First-principles data

Ta₂Al₄C₅ (R3̄m), As interstitial
functional: DFT-r2SCAN
binding energy of one added As atom: -4.97 eV
volume that one added As atom takes up: 14.7 Å³
change of the cell's net moment with one As atom added: 0.00 μB

AlRuO4 (P21/c), interstitial As
functional: DFT-r2SCAN
remark: with one Al atom pushed out of its site, may include the filling of a band, with the framework broken
binding energy of one added As atom: 1.55 eV

Co₂AlSi₂ (P3̄m1), As interstitial
functional: DFT-r2SCAN
remark: with one Al atom pushed out of its site, with the framework broken
binding energy of one added As atom: -2.26 eV